{"compound": "MgZn2Sb2", "space_group": "C2/m", "method": "GGA-PBEsol", "density of states within about 0.4 eV of the Fermi level [states/eV per atom]": 0.190}
{"compound": "In₂Zn₄YLaMg₂", "space_group": "C222", "method": "rMS-RPBEl", "density of states within about 0.4 eV of the Fermi level [states/eV per atom]": 0.513, "energy of mixing from MgLaZn2In and MgYZn2In in the I-4m2 structure [meV/atom]": 1.938}